Simulation summary

crystal & system & method & remark & result \\
\hline
C2(ads) on (Al,Co)-terminated CoAl(110) with preadsorbed Al (14.3 nm⁻²) & cell cross-section 0.91 nm^2 & rev-vdW-DF2 & this method missed its lab check on clean surfaces; an adsorbed state may be short-lived; the program warned about an electronic state & ΔE_ads relative to the clean surface (positive = weaker adsorption) 0.35 eV \\
reaction CH* → C* + H* on Al/Cu-terminated θ-CuAl2(101) & - & harmonic transition-state theory on optB88-vdW//rev-vdW-DF2 & the same calculation in rev-vdW-DF2 missed its lab check on barriers & log10 k_fwd (s⁻¹) at 200 °C 0.6; log10 k_fwd (s⁻¹) at 300 °C 2.8; log10 k_fwd (s⁻¹) at 400 °C 4.4 \\
wet-chemical cleavage of Si(OSiH3)2(SiH3)-H at the Si-H bond by HF2⁻ together with NH4⁺ in aqueous medium, as a model of native oxide on Si & 3 more waters included explicitly, 1 mol dm⁻³ etchant with its components already associated, proceeds associatively & r²SCAN-D4/SMD//B3LYP-D4 & this method missed its lab check & effective activation Gibbs energy at 25 °C (maximum rise above the lowest preceding minimum, reactants included) 47.2 kJ/mol; base-10 logarithm of the per-bond Eyring rate in s⁻¹ at 25 °C and a pre-associated etchant concentration of 1 mol L⁻¹ 4.5 \\
Hf(CpH)(NH2)Cl2 adsorbed on Hf/N-terminated HfN(100) & - & r²SCAN+rVV10//rev-vdW-DF2 & the same calculation in rev-vdW-DF2 missed its lab check & formation energy E_f with respect to solid hafnium and gaseous CH4, HCl, NH3 and H2 -2.41 eV \\
amorphous SiO2 with 4.1 OH/nm² & band of the bend of OH bonded to Si (mixed with the motion of the slab's own bonds; Si-O stretch of OH bonded to Si; the 2nd highest in wavenumber of 3 such; one mode per cell) at the reacting site before the step O-H* + SiMe2(NMe2)2 → O-SiMe(NMe2)2* + CH4, supercell cross-section 1.5 nm² & r²SCAN+rVV10 & not checked against measurements; one small patch, and a learned potential made the glass; less sure, as it couples to atoms that were held & infrared band strength per cell for out-of-plane polarisation 62 km/mol \\
Ge(100)-(2×1), with one OH and one H on each dimer, and every OH on the same side of the row & etch step (*Ge)2(*GeH)Ge(OH) + H2O(g) → (*Ge)(*GeH)Ge(OH)2 + *GeH (H2O breaking the Ge-Ge back bond), at the Ge that starts bonded to O at 1.80, Ge at 2.44, Ge at 2.45 and Ge at 2.52 Å, whose 2.45 Å bond breaks, 1.28 nm² cell & RPBE//r²SCAN+rVV10 & not checked against measurements & adsorption energy of the pre-reaction complex (negative if exothermic) -0.29 eV; relative energy of the product (separated reactants = 0) 0.70 eV \\
adsorbate-free β-Si3N4(0001) & C atom (bonded to H and 2 C; one of 4 alike) of intact adsorbed ZrCp(NMe2)3, coverage 0.67 × 10¹⁴ cm⁻² & r²SCAN+rVV10 & the surface is metastable, as it has a lower form; partly dissociated, with a bond stretched by over 18% & interatomic distance between bonded C and H atoms 1.08 Å; shortest C–C bond 1.37 Å; C-C bond length (max) 1.43 Å; height relative to the topmost heavy atom of the surface before adsorption 5.3 Å \\
CHOH on Rh(111) + 2.5 Me-amd/nm² precoverage & 1.57 nm² cell, Me-amd: N,N'-dimethylacetamidinate & optB88-vdW//rev-vdW-DF2 & the same calculation in rev-vdW-DF2 missed its lab check on clean surfaces; the clean surface's cell may differ in width & ΔE_ads relative to the clean surface (positive = weaker adsorption) -0.13 eV \\